Computed values

formula  symmetry  case  theory  remark  defect formation enthalpy ΔHf [eV]
ordered Mg0.2Zn0.8O  R3m  neutral vacancy on the O sublattice (site 2 of 5), 30-atom simulation cell, with respect to the elemental phases  PBE+rVV10L  doubtful: it includes the strain energy of another functional's geometry  4.35
ordered Mg0.5Zn0.5O  P-4m2  neutral antisite Zn on the Mg sublattice, 32-atom simulation cell, with respect to the elemental phases  rev-vdW-DF2  doubtful: it includes the strain energy of another functional's geometry  2.55
Cd5Se4Te  Cm  neutral Se vacancy (site 1 of 4), 30-atom cell, from the pure elements  PW91  doubtful: it includes the strain energy of another functional's geometry  2.84
magnesium oxide (MgO)  Pm-3n  neutral vacancy on the O sublattice, 24-atom supercell, Mg-rich conditions  PBEsol+D3(BJ)  -  0.89
ordered Ge0.125Si0.875  R3m  neutral interstitial H atom, +1% biaxial strain in the (0001) plane (cubic {111}), 32-atom supercell, referenced to the pure elements  PBE  doubtful: it includes the strain energy of another functional's geometry  1.59
ditungsten boride (W2B)  I4/mcm  neutral vacancy on the W sublattice, 24-atom supercell, B-rich conditions  r2SCAN  -  2.30
Zn2HgSeTe2  P3m1  neutral Zn vacancy (next to 3 Se and 1 Te), 24-atom cell, from the pure elements  PET-MAD-S 1.6 (machine-learned potential)  -  2.24
alpha-cristobalite silica  -  neutral vacancy on the Si sublattice, 24-atom supercell, Si-rich conditions  PBE  -  15.70
GaAlN2  P3m1  neutral Al interstitial, under +2% of biaxial strain in the (0001) plane, 32-atom cell, from the pure elements  r2SCAN  -  7.56
ordered Sc0.75In0.25N  Cmmm  neutral N interstitial, 32-atom simulation cell, with respect to the elemental phases  MACE-MPA-0 (machine-learned potential)  -  3.26
Be5ZnO6 (beryllium zinc oxide)  Cm  neutral vacancy on the Be sublattice (site 5 of 5), 36-atom simulation cell, with respect to the elemental phases  PBEsol+D3  doubtful: it includes the strain energy of another functional's geometry  8.91
ordered Ga0.8Al0.2Sb  Cm  neutral interstitial H atom, 30-atom simulation cell, with respect to the elemental phases  MACE-MPA-0 (machine-learned potential)  -  0.88
Cd2Al3CrS8 (cadmium aluminum chromium sulfide)  R-3m  neutral interstitial N atom, 28-atom simulation cell, with respect to the elemental phases  SevenNet-l3i5 (machine-learned potential)  -  2.43
InNa3O2  Pmmm  neutral O vacancy (next to 2 In and 4 Na), 24-atom cell, from the pure elements  r2SCAN  -  1.46
Ta6In5 intermetallic  P6_3/mmc  neutral vacancy on the In sublattice (next to 9 Ta), 44-atom supercell, Ta-rich conditions  PET-MAD-S 1.6 (machine-learned potential)  -  3.35
Al2 N1 P1  P3m1  neutral interstitial O atom, -2% biaxial strain in the (0001) plane of the ordered structure, 36-atom supercell, referenced to the pure elements  PW91  doubtful: it includes the strain energy of another functional's geometry  -1.50
HfTa2C3 (hafnium tantalum carbide)  P-3m1  neutral vacancy on the Ta sublattice, 24-atom simulation cell, with respect to the elemental phases  MACE-MPA-0 (machine-learned potential)  -  5.27
GaAl3N4  Pmc21  neutral H interstitial, 32-atom cell, from the pure elements  LDA  doubtful: it includes the strain energy of another functional's geometry  2.77
spinel cadmium indate  Fd-3m  neutral In interstitial, 28-atom simulation cell, with respect to the elemental phases  r2SCAN  doubtful: it includes the strain energy of another functional's geometry  3.18
ordered MoSe0.5Te1.5  P3m1  neutral antisite Se on the Te sublattice (site 1 of 3), 24-atom simulation cell, with respect to the elemental phases  rVV10  -  -0.59
ordered NbAs0.25P0.75  C2  neutral antisite As on the Nb sublattice (site 2 of 3), 32-atom simulation cell, with respect to the elemental phases  PBE  -  4.13
Mg2Sc  P63/mmc  neutral Ar interstitial, 24-atom cell, Mg-rich  r2SCAN  -  4.77
YbSi (ytterbium silicide)  Cmcm  neutral interstitial O atom, 32-atom supercell, Si-rich conditions  PBEsol  -  -4.52
BaFe2Al9  P6/mmm  neutral Al vacancy (10-fold site), 24-atom cell, from the pure elements  PET-OMat-S (machine-learned potential)  -  1.91